Computed values

[PET-OMat-S (machine-learned potential)] Sc2InGaN4 in P3m1, P3m1 order with 10% unlike pairs: ΔE relative to the P3m1 ordered structure (40% unlike pairs) = -6.768 meV per atom
[GGA-PBEsol] magnesium cadmium zinc sulfide MgCd2ZnS4 in P3m1, P3m1 ordered phase, 20% dissimilar pairs: ΔE relative to the P3m1 ordered structure (40% unlike pairs) = 0.172 meV per atom
[PBE+D4] gallium indium aluminum phosphide Ga2InAlP4 in P3m1, P3m1 ordered phase, 10% dissimilar pairs (remark: doubtful: it includes the strain energy of another functional's geometry): ΔE relative to the P3m1 ordered structure (40% unlike pairs) = -2.307 meV per atom
[MACE-MPA-0 (machine-learned potential)] Hg4S2SeTe in P3m1, P3m1 ordered phase, 20% dissimilar pairs: ΔE relative to the P3m1 ordered structure (40% unlike pairs) = 1.498 meV per atom
[MACE-MPA-0 (machine-learned potential)] indium gallium aluminum phosphide InGaAl2P4 in P3m1, P3m1 ordered phase, 10% dissimilar pairs: ΔE relative to the P3m1 ordered structure (40% unlike pairs) = 1.066 meV per atom
[GGA-PBE] Cd4S2SeTe in P3m1, P3m1 ordered phase, 10% dissimilar pairs (remark: doubtful: it includes the strain energy of another functional's geometry): ΔE relative to the P3m1 ordered structure (40% unlike pairs) = -2.532 meV per atom
[optB86b-vdW] TaNb2WC2 in P3m1, P3m1 order with 30% unlike pairs (remark: doubtful: it includes the strain energy of another functional's geometry): ΔE relative to the P3m1 ordered structure (40% unlike pairs) = 1.218 meV per atom
[LDA] TaNbSi2C4 in P3m1, P3m1 ordered phase, 10% dissimilar pairs (remark: doubtful: it includes the strain energy of another functional's geometry): ΔE relative to the P3m1 ordered structure (40% unlike pairs) = -90.17 meV per atom
[GFN1-xTB (tight binding)] indium gallium aluminum nitride In2GaAlN4 in P3m1, P3m1 ordered phase, 20% dissimilar pairs: ΔE relative to the P3m1 ordered structure (40% unlike pairs) = 26.90 meV per atom
[PET-OMAD-S (machine-learned potential)] Sn2S2SeTe in P3m1, P3m1 ordered phase, 20% dissimilar pairs (remark: doubtful: it includes the strain energy of another functional's geometry): ΔE relative to the P3m1 ordered structure (40% unlike pairs) = -4.090 meV per atom
[PBE+D3(BJ)] Ga2TeSe in P3m1, P3m1 order with 10% unlike pairs: ΔE relative to the P3m1 ordered structure (40% unlike pairs) = 0.295 meV per atom
[Stillinger-Weber (force field)] Cd4SSe2Te in P3m1, P3m1 ordered phase, 10% dissimilar pairs: ΔE relative to the P3m1 ordered structure (40% unlike pairs) = -0.035 meV per atom
[PET-OMAD-S (machine-learned potential)] NbMoSe2S2 in P3m1, P3m1 ordered phase, 20% dissimilar pairs (remark: doubtful: it includes the strain energy of another functional's geometry): ΔE relative to the P3m1 ordered structure (40% unlike pairs) = -7.381 meV per atom